{"formula": "Pb1 Sr1 Te2", "sg": "P3̄1m", "xc": "LDA (VWN)", "remark": "doubtful: it includes the strain energy of another functional's geometry", "ΔH_mix relative to SrTe (P63/mmc) and PbTe (P63/mmc) [meV per atom]": 0.395}